DFT results

| Crystal | Case | Theory | Remark | Electric quadrupole coupling constant C_Q of the O-17 nucleus [MHz] | EFG asymmetry parameter η |
|---|---|---|---|---|---|
| InGaZnO₄ with an amorphous structure | O atom (bonded to 2 In and 1 Ga; 3.08 Å from the defect) at interstitial H (charge -1; as H on metal; nearest metals Zn at 1.7 Å, Ga at 1.7 Å, Ga at 3.1 Å, In at 3.4 Å and In at 3.4 Å) | r²SCAN | such values missed their lab check; a learned potential made the glass; usually not the lowest form at this charge; includes a lasting rearrangement of the glass | 5.82 | 0.31 |